{"compound": "cubic scandium oxide", "space_group": "Ia-3, #206", "system": "Zr on the Sc site neighboring Zr on the Sc site, charge -2, on the Sc site with 6 O at 2.08 to 2.16 Å, atom: Zr with 6 O at 2.04 to 2.46 Å, part of the defect", "method": "r2SCAN ΔSCF", "remark": "such values missed their lab check, which had only other elements", "Zr 3d initial-state CLS vs. Zr_Sc (q = +1) [eV]": -1.78}
{"compound": "amorphous ZrO2 on amorphous Al2O3", "system": "Zr atom (bonded to 5 O at 2.09 to 2.22 Å and 1 Al at 3.03 Å; 2.0 Å from the defect's centre; 0.9 Å into the amorphous ZrO2 from the interface) at an O vacancy (charge -1; spin moment 1 μB; 0.1 Å into the amorphous Al2O3 from the interface) in a stack", "method": "PBEsol ΔSCF on HSE06 geometries", "remark": "atoms' shifts narrowly missed their lab check; one small model of the interface", "Zr 3d chemical shift due to initial-state effects, relative to the same atom in the defect-free system [eV]": -0.72, "core-hole screening contribution to the Zr 3d shift with respect to the same atom in the absence of the defect [eV]": -0.74}